Compound & Space group & Case & Functional & Resistivity ρ at 300 K [μΩ·cm] & experiment \\
\hline
Pt & Fm-3m & +0.75% biaxial strain in the (111) plane & DFT (r2SCAN) & 10.2 & unstrained Pt (Fm-3m): resistivity 9.8 μΩ cm (annealed) \\